Crystal  Space group  Method  Result
orthorhombic BiCu₂O₂(PO₄)  #62  r²SCAN+U  dNN(P–O) 1.52 Å; dNN(Cu–O) 1.93 Å; dNN(Bi–O) 2.21 Å
orthorhombic SbAs₃  #25  r2SCAN meta-GGA  DOS at the Fermi level (SOC included) 0.08 per eV per atom